{"formula": "Sr2Cu3Ga5", "sg": "Ibam", "xc": "r2SCAN meta-GGA", "energy width of the hyperbolic regime [eV]": 0.00, "CIE 1976 a,b chroma": 12, "CIE L*": 86, "a*": -4, "color coordinate b*": 12, "minimum plasma frequency over polarization directions [eV]": 4.29}
{"formula": "Ti4CoSb2", "sg": "I4/mcm", "xc": "r²SCAN+rVV10", "energy width of the hyperbolic regime [eV]": 0.00, "CIE 1976 a,b chroma": 4, "CIE L*": 76.4, "a*": 4, "color coordinate b*": 0.0, "minimum plasma frequency over polarization directions [eV]": 1.06}
{"formula": "Zr4FeCo", "sg": "I422", "xc": "r2SCAN meta-GGA", "energy width of the hyperbolic regime [eV]": 0.00, "CIE 1976 a,b chroma": 5, "CIE L*": 82, "a*": -1, "color coordinate b*": 5, "minimum plasma frequency over polarization directions [eV]": 2.45}
{"formula": "Sc2NiSi", "sg": "P21/m", "xc": "r²SCAN+rVV10", "energy width of the hyperbolic regime [eV]": 0.00, "CIE 1976 a,b chroma": 3, "CIE L*": 77, "a*": 0.00, "color coordinate b*": 3, "minimum plasma frequency over polarization directions [eV]": 0.85}
{"formula": "Ta2NbMoTe8", "sg": "Imm2", "xc": "r2SCAN meta-GGA", "energy width of the hyperbolic regime [eV]": 0.00, "CIE 1976 a,b chroma": 1, "CIE L*": 69, "a*": 0.00, "color coordinate b*": 1, "minimum plasma frequency over polarization directions [eV]": 0.80}
{"formula": "GeAs3Se6", "sg": "R3", "xc": "r2SCAN meta-GGA", "energy width of the hyperbolic regime [eV]": 0.00, "CIE 1976 a,b chroma": 3, "CIE L*": 67, "a*": -2, "color coordinate b*": -1, "minimum plasma frequency over polarization directions [eV]": 1.32}
{"formula": "Fe2BiO", "sg": "I41/amd", "xc": "r2SCAN meta-GGA", "energy width of the hyperbolic regime [eV]": 0.00, "CIE 1976 a,b chroma": 4, "CIE L*": 80.4, "a*": 1, "color coordinate b*": -4, "minimum plasma frequency over polarization directions [eV]": 1.50}
{"formula": "Nb5SiB2", "sg": "I4/mcm", "xc": "r2SCAN meta-GGA", "energy width of the hyperbolic regime [eV]": 0.00, "CIE 1976 a,b chroma": 3, "CIE L*": 77, "a*": -1, "color coordinate b*": 3, "minimum plasma frequency over polarization directions [eV]": 2.96}
{"formula": "NaMg4Ga", "sg": "Pmma", "xc": "r2SCAN meta-GGA", "energy width of the hyperbolic regime [eV]": 0.00, "CIE 1976 a,b chroma": 1, "CIE L*": 88, "a*": -1, "color coordinate b*": 0.0, "minimum plasma frequency over polarization directions [eV]": 3.47}
{"formula": "Fe5Al6", "sg": "I4/mmm", "xc": "r2SCAN meta-GGA", "energy width of the hyperbolic regime [eV]": 0.21, "CIE 1976 a,b chroma": 4, "CIE L*": 73, "a*": 2, "color coordinate b*": 3, "minimum plasma frequency over polarization directions [eV]": 0.69}
{"formula": "La4Zn2O", "sg": "I4/mmm", "xc": "r2SCAN meta-GGA", "energy width of the hyperbolic regime [eV]": 0.00, "CIE 1976 a,b chroma": 6, "CIE L*": 81.7, "a*": -5, "color coordinate b*": 3, "minimum plasma frequency over polarization directions [eV]": 2.40}
{"formula": "SrZn5", "sg": "P6/mmm", "xc": "r2SCAN meta-GGA", "energy width of the hyperbolic regime [eV]": 0.00, "CIE 1976 a,b chroma": 4, "CIE L*": 83.9, "a*": -3, "color coordinate b*": -3, "minimum plasma frequency over polarization directions [eV]": 5.66}
{"formula": "RuCu2Zn5", "sg": "I4/mmm", "xc": "r2SCAN meta-GGA", "energy width of the hyperbolic regime [eV]": 0.00, "CIE 1976 a,b chroma": 2, "CIE L*": 78.5, "a*": -1, "color coordinate b*": -1, "minimum plasma frequency over polarization directions [eV]": 5.09}
{"formula": "ScReAl", "sg": "Imma", "xc": "r2SCAN meta-GGA", "energy width of the hyperbolic regime [eV]": 0.00, "CIE 1976 a,b chroma": 1, "CIE L*": 77.9, "a*": -1, "color coordinate b*": 1, "minimum plasma frequency over polarization directions [eV]": 4.24}
{"formula": "CsCl-type ZrZn", "xc": "r2SCAN meta-GGA", "energy width of the hyperbolic regime [eV]": 0.00, "CIE 1976 a,b chroma": 6, "CIE L*": 80.5, "a*": -3, "color coordinate b*": 5, "minimum plasma frequency over polarization directions [eV]": 2.04}
{"formula": "ScTiN", "sg": "Pmc21", "xc": "r2SCAN meta-GGA", "energy width of the hyperbolic regime [eV]": 0.00, "CIE 1976 a,b chroma": 2, "CIE L*": 74, "a*": -1, "color coordinate b*": 2, "minimum plasma frequency over polarization directions [eV]": 0.76}
{"formula": "Sc2Te", "sg": "Pnma", "xc": "r²SCAN+rVV10", "energy width of the hyperbolic regime [eV]": 0.00, "CIE 1976 a,b chroma": 8, "CIE L*": 69, "a*": 2, "color coordinate b*": 8, "minimum plasma frequency over polarization directions [eV]": 1.09}
{"formula": "CaRh6As4", "sg": "P-6m2", "xc": "r2SCAN meta-GGA", "energy width of the hyperbolic regime [eV]": 0.00, "CIE 1976 a,b chroma": 2, "CIE L*": 77, "a*": -2, "color coordinate b*": -1, "minimum plasma frequency over polarization directions [eV]": 2.94}
{"formula": "Hf2TiN", "sg": "Immm", "xc": "r2SCAN meta-GGA", "energy width of the hyperbolic regime [eV]": 0.11, "CIE 1976 a,b chroma": 8, "CIE L*": 78, "a*": -1, "color coordinate b*": 7, "minimum plasma frequency over polarization directions [eV]": 2.93}
{"formula": "ThCo2Ga3", "sg": "P6/mmm", "xc": "r2SCAN meta-GGA", "energy width of the hyperbolic regime [eV]": 0.00, "CIE 1976 a,b chroma": 9, "CIE L*": 74.8, "a*": 1, "color coordinate b*": 9, "minimum plasma frequency over polarization directions [eV]": 4.28}
{"formula": "inverse Heusler Fe2CoSi", "xc": "r2SCAN meta-GGA", "energy width of the hyperbolic regime [eV]": 0.00, "CIE 1976 a,b chroma": 3, "CIE L*": 83, "a*": 0.00, "color coordinate b*": 3, "minimum plasma frequency over polarization directions [eV]": 5.28}
{"formula": "Fe13Ge2", "sg": "P-1", "xc": "r2SCAN meta-GGA", "energy width of the hyperbolic regime [eV]": 0.00, "CIE 1976 a,b chroma": 4, "CIE L*": 78.3, "a*": 1, "color coordinate b*": 3, "minimum plasma frequency over polarization directions [eV]": 3.97}
{"formula": "Dy3Al4", "sg": "P-4m2", "xc": "r2SCAN meta-GGA", "energy width of the hyperbolic regime [eV]": 0.00, "CIE 1976 a,b chroma": 2, "CIE L*": 76.9, "a*": 1, "color coordinate b*": 2, "minimum plasma frequency over polarization directions [eV]": 2.84}
{"formula": "HoNiCu4", "sg": "Cmmm", "xc": "r2SCAN meta-GGA", "energy width of the hyperbolic regime [eV]": 0.00, "CIE 1976 a,b chroma": 8, "CIE L*": 85.7, "a*": -2, "color coordinate b*": 8, "minimum plasma frequency over polarization directions [eV]": 4.14}